First-principles data

monoclinic Al2InP2As (space group Cm) / PBE / mean interatomic distance between indium and its 4 nearest neighbouring atoms 2.573 Å / mean interatomic distance between aluminum and its 4 nearest neighbouring atoms 2.435 Å
monoclinic ScInGa2Al4P8 (space group Pm) / r2SCAN / mean interatomic distance between indium and its 4 nearest neighbouring atoms 2.530 Å / mean interatomic distance between scandium and its 4 nearest neighbouring atoms 2.553 Å
AlInN2 (space group Cm) / PBE / mean interatomic distance between indium and its 4 nearest neighbouring atoms 2.181 Å
monoclinic AlIn2Ga2P3As2 (space group Cm) / PBE / mean interatomic distance between indium and its 4 nearest neighbouring atoms 2.594 Å / mean interatomic distance between aluminum and its 4 nearest neighbouring atoms 2.455 Å
In2AlAs3 (space group Pm) / r2SCAN / mean interatomic distance between indium and its 4 nearest neighbouring atoms 2.629 Å
triclinic Mg4Al3InP4O20 (space group P1) / PBEsol / mean interatomic distance between indium and its 4 nearest neighbouring atoms 2.014 Å
In2GaAlP4 (space group Pm) / PBEsol / mean interatomic distance between indium and its 4 nearest neighbouring atoms 2.509 Å / mean interatomic distance between gallium and its 4 nearest neighbouring atoms 2.403 Å
orthorhombic InGaAl2P3As (space group Pmm2) / PBE / mean interatomic distance between indium and its 4 nearest neighbouring atoms 2.560 Å
triclinic InGaAl6B4As12 (space group P1) / PBE / mean interatomic distance between indium and its 4 nearest neighbouring atoms 2.582 Å
monoclinic ScInAlBP4 (space group Cm) / PBEsol / mean interatomic distance between indium and its 4 nearest neighbouring atoms 2.608 Å / mean interatomic distance between scandium and its 4 nearest neighbouring atoms 2.565 Å
Al3InP2As2 (space group Pm) / PBE / mean interatomic distance between indium and its 4 nearest neighbouring atoms 2.579 Å / mean interatomic distance between aluminum and its 4 nearest neighbouring atoms 2.450 Å
monoclinic In2GaAl2P5 (space group Cm) / PBEsol / mean interatomic distance between indium and its 4 nearest neighbouring atoms 2.502 Å
BAl2InSb2As2 (space group Amm2) / r2SCAN / mean interatomic distance between indium and its 4 nearest neighbouring atoms 2.666 Å
In6P2As3Sb (space group Cm) / r2SCAN / mean interatomic distance between indium and its 4 nearest neighbouring atoms 2.650 Å
monoclinic AlIn3GaP5 (space group Pm) / PBE / mean interatomic distance between indium and its 4 nearest neighbouring atoms 2.554 Å / mean interatomic distance between aluminum and its 4 nearest neighbouring atoms 2.410 Å
In2GaAl2Sb5 (space group Cm) / PBE / mean interatomic distance between indium and its 4 nearest neighbouring atoms 2.852 Å / mean interatomic distance between gallium and its 4 nearest neighbouring atoms 2.710 Å
monoclinic In3Ga2AlSb6 (space group Pm) / LDA / mean interatomic distance between indium and its 4 nearest neighbouring atoms 2.783 Å / mean interatomic distance between gallium and its 4 nearest neighbouring atoms 2.650 Å
In4GaP2As3 (space group Imm2) / PBEsol / mean interatomic distance between indium and its 4 nearest neighbouring atoms 2.596 Å
InGa3P2Sb2 (space group Fmm2) / PBEsol / mean interatomic distance between indium and its 4 nearest neighbouring atoms 2.665 Å
triclinic InGa5As2P4 (space group P1) / PBEsol / mean interatomic distance between indium and its 4 nearest neighbouring atoms 2.546 Å
monoclinic LuInGaAlO6 (space group Cm) / PBE / mean interatomic distance between indium and its 4 nearest neighbouring atoms 2.114 Å / mean interatomic distance between lutetium and its 4 nearest neighbouring atoms 2.215 Å
monoclinic AlIn5P3As3 (space group Pm) / PBEsol / mean interatomic distance between indium and its 4 nearest neighbouring atoms 2.577 Å / mean interatomic distance between aluminum and its 4 nearest neighbouring atoms 2.473 Å
triclinic Al3In2GaN6 (space group P1) / PBE / mean interatomic distance between indium and its 4 nearest neighbouring atoms 2.186 Å
monoclinic In4PAs2Sb (space group Pm) / PBEsol / mean interatomic distance between indium and its 4 nearest neighbouring atoms 2.664 Å